Formula  System  Functional  Largest ∠F–S–O [degrees]
gaseous SOF4⁺  doublet, cation of: thionyl tetrafluoride  ωB97X-D3(BJ)  125
gaseous SOF3  name: trifluorooxosulfur  ωB97X-D3(BJ)  110